First-principles data

| Crystal | Symmetry | System | Functional | Remark | Result |
|---|---|---|---|---|---|
| amorphous indium gallium oxide with an atomic In:Ga ratio of 2:1 | - | In atom (bonded to 6 O; 2.77 Å from the defect) at an O vacancy (charge +2; the missing O was bonded to 2 In and 1 Ga; nearest metals Ga at 2.6 Å, In at 2.6 Å, In at 2.8 Å, In at 3.2 Å and In at 3.4 Å) | LAK on r²SCAN geometries | such values missed their lab check, which had only other elements; a learned potential made the glass; includes a lasting rearrangement of the glass | C_Q (e²qQ/h) of ¹¹⁵In 297 MHz |
| rhenium | P63/mmc, No. 194 | free-standing 4.02 nm thick (0001) film, 18 atomic layers, 300 K, current along [11-20] | DFT-r2SCAN | not checked against measurements; a lower magnetic state may have been missed | G_ball/W (ΔE_F = -0.2 eV) 63.5 G₀/nm; G_ball/W (ΔE_F = -0.1 eV) 56.3 G₀/nm; G_ball/W (ΔE_F = +0.1 eV) 49.0 G₀/nm; G_ball/W (ΔE_F = +0.2 eV) 49.5 G₀/nm |
| Mn solute at the (20-21)[1-210] symmetrical tilt grain boundary in hcp Ru | - | one solute atom per 0.72 nm² | DFT-r2SCAN | only its sign was checked against measurements; the host has moments that may be an artifact | Rice-Wang ΔW_sep per solute, most favorable free-surface site on either side of the fracture (< 0 embrittling) -0.49 eV; Δ(2γ_int), solute at its most stable site on either fracture surface -0.11 J m⁻² |
| a free-standing (-111) film of 6 cation layers cut from monoclinic (P21/c) HfO2 | - | with 2 H2O taken up on each face, doped with 1 Ti for Hf per 44 Å² cell, dopants in the middle layers | r²SCAN+rVV10 | not checked against measurements | mean change on doping in the bond vectors of cation layer 1, counted from the surface, mean of both faces 0.01 Å; mean change on doping in the bond vectors of cation layer 2, counted from the surface, mean of both faces 0.02 Å; mean change on doping in the bond vectors of cation layer 3, counted from the surface, mean of both faces 0.06 Å |
| single Mn adatom at a close-packed step of Ir(100) | - | - | DFT-PBEsol | the same calculation in r2SCAN+rVV10 missed its lab check on metal adatoms | E_ad at the lower side of the step edge (isolated-atom reference, negative = stable) -5.385 eV |
| α-PdCl2(110) surface | - | reaction PdH* + Cl* + H2(g) → PdH2* + HCl(g) at a top Pd atom (originally bonded to 4 Cl), 1.55 nm² cell | RPBE//r²SCAN+rVV10 | not checked against measurements; a state may be metastable | reaction energy for uptake of the ligand 0.32 eV |
| near-interface N vacancy in Al2SiO5/GaN(0001) | - | 3.5 Å into the GaN from interface 2, the N face, (000-1), of GaN against Al2SiO5, at a site bonded to 4 Ga | HISS | one site in one model; the same calculation in HSE06 missed its lab check | effective Hubbard correlation energy U of the defect at charge 0 -0.47 eV |
| fluorinated α-Al2O3(0001), with 15.3 F per nm² | - | ligand transfer F* + SiBr4 → Br* + SiFBr3, which hands Br to a top Al atom (originally bonded to 3 O and 3 F), 1.37 nm² cell | rev-vdW-DF2//r²SCAN+rVV10 | not checked against measurements; a surface atom is also pulled from its site | reaction energy from the separated reactants to the adsorbed products, before desorption 1.72 eV |
| SiH2Cl2 on Si-terminated C54 TiSi2(111) with preadsorbed C6H6 (1.7 nm⁻²) | - | 1.82 nm² cell | optB88-vdW//rev-vdW-DF2 | the same calculation in rev-vdW-DF2 missed its lab check on clean surfaces; it may split as it lands | E_ads (negative if bound) -0.70 eV |
| pristine monoclinic ZrO2(-111) | - | surface Zr atom (bonded to 6 O, and to Cl of the adsorbate; 1.3 Å below the adsorbate-free surface's top heavy atom; one of 2 alike) beside reacted SiH3Cl (split into SiH3 (on O) and Cl (on Zr)), coverage 0.75 per nm² | r²SCAN on r²SCAN+rVV10 geometries | other products may be lower | ground-state Bader charge of Zr 2.63 e; net Bader charge of the core-ionized zirconium atom, core-hole charge included 2.65 e; range of initial-state Zr 3d5/2 core-level shifts among like atoms (max − min) 0.20 eV |
| dipalladium silicide | P-62m, No. 189 | germanium substituting for palladium (GePd), the lowest of the inequivalent sites | optB86b-vdW on r²SCAN geometries | not checked against measurements | Ge impurity formation energy, referenced to bulk Ge and bulk Pd 1.73 eV |
| antiparallel bilayer of H-WTe2 in AbA BaB stacking | - | sites lettered from the bottom, anions in capitals | r²SCAN+rVV10 | - | interlayer spacing d (between the facing atomic planes) 3.537 Å; interlayer shear frequency ω_S in the rigid-layer model 14.8 1/cm; rigid-layer compressional mode frequency 22.2 1/cm |
| gas-phase protonolysis TS for W(NH2)2F4 + NH3 → W(NH2)3F3 + HF | - | singlet path | ωB97X-D3(BJ) | - | imaginary frequency ν‡ (absolute value) 149 1/cm; net charge of the first reactant fragment from Hirshfeld population analysis -0.09 e |
| Ge(110), with one H on each top Ge atom | - | etch step (*Ge)(*GeH)2Ge(OH) + HF(g) → (*GeH)2GeF(OH) + *GeH (HF breaking the Ge-Ge back bond), 1.36 nm² cell | r²SCAN+rVV10 | - | μ_⊥(TS) − μ_⊥(initial surface) per cell, positive toward the vacuum 0.11 e Å; Hirshfeld charge on the reacting F atom at the transition state -0.12 e; Hirshfeld charge on the reacting H atom at the transition state 0.09 e; change in surface-normal dipole per cell with products adsorbed vs. the pre-reaction surface (outward positive) -0.03 e Å |
| gaseous Hf(MeCp)2Me | - | name: methylbis(methylcyclopentadienyl)hafnium | G0W0@ωB97X-D3(BJ)//ωB97X-D3(BJ) | not checked against measurements | binding energy of occupied level 1 counted down from the HOMO, degenerate levels counted once 5.4 eV; binding energy of occupied level 2 counted down from the HOMO, degenerate levels counted once 8.4 eV; binding energy of occupied level 3 counted down from the HOMO, degenerate levels counted once 8.6 eV; binding energy of occupied level 4 counted down from the HOMO, degenerate levels counted once 8.9 eV; binding energy of occupied level 5 counted down from the HOMO, degenerate levels counted once 9.1 eV; binding energy of occupied level 6 counted down from the HOMO, degenerate levels counted once 12.5 eV |
| pristine (110) facet of Ta | - | ordered monolayer of the alkyne C12H5F17 (R-C≡CH → RCC* + ½ H2, R = 1H,1H,2H,2H-perfluorodecyl), 3.72 molecules per nm², 2 per cell | rev-vdW-DF2 | this kind of calculation missed its lab check | molecular layer thickness, taken as the vertical distance from the uncoated surface's top atom to the layer's top atom, H not counted 14.8 Å |